ScAlO3 perovskite (Pnma); vdW-DF3-opt2; modulus of elasticity in shear (isotropic) 124 GPa; aggregate Young's modulus 313 GPa; Poisson coefficient ν in the isotropic approximation 0.260; C11 440 GPa; C12 152 GPa; C13 135 GPa [measured: shear modulus 140 GPa (perovskite, isotropic aggregate)]
stolzite (PbWO4); revTPSS; modulus of elasticity in shear (isotropic) 24.7 GPa; aggregate Young's modulus 66.3 GPa; Poisson coefficient ν in the isotropic approximation 0.344; C11 109 GPa; C12 67.2 GPa; C13 50.2 GPa
A15 Mo3Si; revPBE; modulus of elasticity in shear (isotropic) 127 GPa; aggregate Young's modulus 323 GPa; Poisson coefficient ν in the isotropic approximation 0.278; C11 454 GPa; C12 137 GPa; C13 137 GPa [measured: Young's modulus 304.11 GPa, C11 505 GPa (single crystal, nanoindentation)]
ilmenite-type MgSiO3; r2SCAN+D3; modulus of elasticity in shear (isotropic) 138 GPa; aggregate Young's modulus 342 GPa; Poisson coefficient ν in the isotropic approximation 0.238; C11 474 GPa; C12 155 GPa; C13 85.1 GPa [measured: shear modulus 132 GPa (ilmenite, 298 K, Voigt-Reuss-Hill average), Poisson's ratio 0.24 (akimotoite), C11 472 GPa (ilmenite, single crystal), C12 168 GPa (ilmenite, single crystal), C13 70 GPa (ilmenite, single crystal); MgSiO3 (phase not stated): Young's modulus 90 GPa (ceramic)]